| compound | system | theory | total hafnium spin population [electrons] | total nitrogen spin population [electrons] | total oxygen spin population [electrons] | total yttrium spin population [electrons] |
|---|---|---|---|---|---|---|
| m-hafnium oxide | N incorporated on the O sublattice neighboring Y incorporated on the Hf sublattice (N_O–Y_Hf), defect charge +3, S = 1/2, O position (3 × Hf, d_avg = 2.08 Å), ~C1 point symmetry | DD-PBE0 on HSE06 geometries | 0.02 | 0.66 | 0.33 | 0.00 |